At the binary-encounter-Bethe (BEB) theory on Hartree-Fock orbitals with an ωB97M-V threshold level, gaseous AsH2(hmds) (name: (bis(trimethylsilyl)amino)arsine) (remark: not checked against measurements) shows an electron kinetic energy at the ionisation cross-section peak (E_peak) of 70 eV.
At the binary-encounter-Bethe (BEB) theory on G0W0 levels//ωB97X-D3(BJ) level, gaseous BH(OH)2 (name: dihydroxyborane) (remark: not checked against measurements) shows an electron kinetic energy at the ionisation cross-section peak (E_peak) of 90 eV.
At the binary-encounter-Bethe (BEB) theory on G0W0 levels//ωB97X-D3(BJ) level, gaseous GaMe(nBu) (name: butyl(methyl)gallium) (remark: not checked against measurements) shows an electron kinetic energy at the ionisation cross-section peak (E_peak) of 70 eV.
According to binary-encounter-Bethe (BEB) theory on G0W0 levels//ωB97X-D3(BJ), gaseous SnCl2I (name: dichloroiodotin) (remark: not checked against measurements) has an electron kinetic energy at the ionisation cross-section peak (E_peak) of 59 eV.
At the binary-encounter-Bethe (BEB) theory on G0W0 levels//ωB97X-D3(BJ) level, gaseous SnCp2 (name: bis(cyclopentadienyl)tin) (remark: not checked against measurements) shows an electron kinetic energy at the ionisation cross-section peak (E_peak) of 66 eV.
At the binary-encounter-Bethe (BEB) theory on G0W0 levels//ωB97X-D3(BJ) level, gaseous AsH2(SiMe3) (name: (trimethylsilyl)arsine) (remark: not checked against measurements) shows an electron kinetic energy at the ionisation cross-section peak (E_peak) of 64 eV.
According to binary-encounter-Bethe (BEB) theory on G0W0 levels//ωB97X-D3(BJ), gaseous MeCp (name: methylcyclopentadienyl radical) (remark: not checked against measurements) has an electron kinetic energy at the ionisation cross-section peak (E_peak) of 71 eV.
According to binary-encounter-Bethe (BEB) theory on G0W0 levels//ωB97X-D3(BJ), gaseous Et2S (name: diethyl sulfide) (remark: not checked against measurements) has an electron kinetic energy at the ionisation cross-section peak (E_peak) of 68 eV.
According to binary-encounter-Bethe (BEB) theory on G0W0 levels//ωB97X-D3(BJ), gaseous CF3SH (name: trifluoromethanethiol) (remark: not checked against measurements) has an electron kinetic energy at the ionisation cross-section peak (E_peak) of 97 eV.
At the binary-encounter-Bethe (BEB) theory on Hartree-Fock orbitals with an ωB97M-V threshold level, gaseous PCl2(hmds) (name: (bis(trimethylsilyl)amino)dichlorophosphine) (remark: not checked against measurements) shows an electron kinetic energy at the ionisation cross-section peak (E_peak) of 72 eV.
According to binary-encounter-Bethe (BEB) theory on G0W0 levels//ωB97X-D3(BJ), gaseous InMe3(thf) (name: trimethyl(tetrahydrofuran)indium) (remark: not checked against measurements) has an electron kinetic energy at the ionisation cross-section peak (E_peak) of 74 eV.
At the binary-encounter-Bethe (BEB) theory on G0W0 levels//ωB97X-D3(BJ) level, gaseous MgEt(OH) (name: ethyl(hydroxo)magnesium) (remark: not checked against measurements) shows an electron kinetic energy at the ionisation cross-section peak (E_peak) of 70 eV.
At the binary-encounter-Bethe (BEB) theory on Hartree-Fock orbitals with an ωB97M-V threshold level, gaseous SbH2(OSiMe3) (name: dihydrido(trimethylsiloxo)antimony) (remark: not checked against measurements) shows an electron kinetic energy at the ionisation cross-section peak (E_peak) of 70 eV.
At the binary-encounter-Bethe (BEB) theory on G0W0 levels//ωB97X-D3(BJ) level, gaseous SnFI (name: fluoroiodotin) (remark: not checked against measurements) shows an electron kinetic energy at the ionisation cross-section peak (E_peak) of 60 eV.
At the binary-encounter-Bethe (BEB) theory on G0W0 levels//ωB97X-D3(BJ) level, gaseous SbH2(OMe) (name: dihydrido(methoxo)antimony) (remark: not checked against measurements) shows an electron kinetic energy at the ionisation cross-section peak (E_peak) of 68 eV.
According to binary-encounter-Bethe (BEB) theory on G0W0 levels//ωB97X-D3(BJ), gaseous Sb(SiH3) (name: (silyl)antimony) (remark: not checked against measurements) has an electron kinetic energy at the ionisation cross-section peak (E_peak) of 50 eV.
According to binary-encounter-Bethe (BEB) theory on G0W0 levels//ωB97X-D3(BJ), gaseous SnH3(NH2) (name: amidotrihydridotin) (remark: not checked against measurements) has an electron kinetic energy at the ionisation cross-section peak (E_peak) of 64 eV.
At the binary-encounter-Bethe (BEB) theory on G0W0 levels//ωB97X-D3(BJ) level, gaseous SiHF2Cl (name: chlorodifluorosilane) (remark: not checked against measurements) shows an electron kinetic energy at the ionisation cross-section peak (E_peak) of 89 eV.
At the binary-encounter-Bethe (BEB) theory on G0W0 levels//ωB97X-D3(BJ) level, gaseous Si(SiCl3)Cl2 (name: dichloro(trichlorosilyl)silicon) (remark: not checked against measurements) shows an electron kinetic energy at the ionisation cross-section peak (E_peak) of 66 eV.
At the binary-encounter-Bethe (BEB) theory on G0W0 levels//ωB97X-D3(BJ) level, gaseous SeMe(iPr) (name: isopropyl(methyl)selenium) (remark: not checked against measurements) shows an electron kinetic energy at the ionisation cross-section peak (E_peak) of 66 eV.
At the binary-encounter-Bethe (BEB) theory on G0W0 levels//ωB97X-D3(BJ) level, gaseous SnHMe3 (name: hydridotrimethyltin) (remark: not checked against measurements) shows an electron kinetic energy at the ionisation cross-section peak (E_peak) of 66 eV.
According to binary-encounter-Bethe (BEB) theory on Hartree-Fock orbitals with an ωB97M-V threshold, gaseous PH(NEtMe)2 (name: bis(ethylmethylamino)phosphine) (remark: not checked against measurements) has an electron kinetic energy at the ionisation cross-section peak (E_peak) of 74 eV.
At the binary-encounter-Bethe (BEB) theory on G0W0 levels//ωB97X-D3(BJ) level, gaseous Si(NHtBu)2 (name: bis(tert-butylamido)silicon) (remark: not checked against measurements) shows an electron kinetic energy at the ionisation cross-section peak (E_peak) of 70 eV.
At the binary-encounter-Bethe (BEB) theory on G0W0 levels//ωB97X-D3(BJ) level, gaseous Al(SiH3)2 (name: bis(silyl)aluminium) (remark: not checked against measurements) shows an electron kinetic energy at the ionisation cross-section peak (E_peak) of 52 eV.